compound	symmetry	case	method	relative permittivity ε_r (electronic contribution, averaged over directions)	long-wavelength index of refraction (isotropic average)
trigonal RbPbTlBr₆	P312	(112̄0) in-plane biaxial strain of +0.75%	GGA-PBEsol	3.682	1.919